Q: What does PBEsol give for a Ru_Ga center (site 1 of 2) in AlGa2In2P5 in Cm (substitution level 1/6)?
A: The total spin moment ms of the cell is 1 μB and the maximum atom-resolved spin moment is 0.320 μB.

Q: What does PBE give for a Fe_Re center in Re2B in I4/mcm (substitution level 1/16)?
A: The density of electronic states g(E) within roughly 0.4 eV on either side of the Fermi level is 0.527 states/eV per atom.

Q: What does rVV10 give for a two-dimensional crystal of Ge2Al2Se5 in P-3m1 (layer count 1)?
A: The average nearest-neighbor distance ⟨dNN⟩ is 2.688 angstrom, the thickness between the outermost atoms is 12.84 angstrom and the cell parameter a is 3.854 angstrom.

Q: What does LDA give for the Al2PtRh(110) surface in P4/mmm (slab thickness = 11.0 Å)?
A: The vacuum work function is 4.86 eV.